Crystal  Symmetry  Case  Functional  Remark  Result
Si_Mo in the outermost atomic layer of Mo(111)  -  -  RPBE on rescaled rev-vdW-DF2 geometries  the same calculation in rev-vdW-DF2 missed its lab check on pure metals  substitution energy (Si taken from solid Si, Mo returned to solid Mo) -1.52 eV; segregation energy (from the like site 5.2 Å deep, negative if this site is favored) -1.44 eV
hexagonal Ti₅Si₃ (pentatitanium trisilicide)  P6₃/mcm, No. 193  substitutional Ti on the Si sublattice paired with a single Si vacancy  PBEsol  the same calculation in r2SCAN missed its lab check on diffusion in compounds  migration barrier (along c) 2.26 eV; activation energy of diffusion, formation plus migration (along c, stoichiometric crystal at 300 °C) 5.55 eV; migration barrier counted from the lowest metastable state on its path (along c) 2.20 eV
amorphous Al₂O₃ bearing 7.2 fluorine atoms per square nanometer  -  N atom (bonded to 2 C, and to Al of the surface) of intact adsorbed pyridine, coverage 0.90 per nm²  r²SCAN+rVV10  one small patch, and a learned potential made the glass; the surface is metastable, as it has a lower form  shortest bond length N-C 1.34 Å; longest bond length N-C 1.35 Å; bond length N-Al (to the surface) 1.99 Å; height above the adsorbate-free surface's top heavy atom 0.2 Å
orthorhombic yttrium cobalt silicide YCoSi₂  Cmcm, No. 63  r2SCAN structure, axes c < a < b  PBEsol + Boltzmann transport with a constant mean free path  the same calculation in r2SCAN missed its lab check; so anisotropic that a polycrystal's value can lie far from the mean  apparent carrier density from the size of the mean Hall coefficient at 295 K 3.49 ×10²² cm⁻³; Hall mobility at 295 K per nm of mean free path 1.42 cm²/(V s)